Simulation summary

When orthorhombic Fe5Si in Cmmm, #65 is calculated with r2SCAN, the net magnetic moment is 2.08 μB per atom.
We ran r2SCAN+rVV10 on monoclinic MnN2Se2 in C2/m, #12 and found that its net magnetic moment is 0.60 μB per atom.